{"formula": "Si (elemental silicon)", "case": "(O_i–Au_Si) defect complex, charge 0, spin 1/2, about Cs symmetry, nucleus: Si with 3 Si at 2.33 to 2.36 Å and 1 Au at 2.42 Å, with the most spin, mean of 2 alike", "xc": "DFT-HSE06", "remark": "the isotropic part lacks core polarization", "²⁹Si HFC Axx (principal value of smallest magnitude) [MHz]": -64.1, "²⁹Si A-tensor principal component of second-largest magnitude [MHz]": -65.6, "largest-magnitude principal component of A(²⁹Si) [MHz]": -134}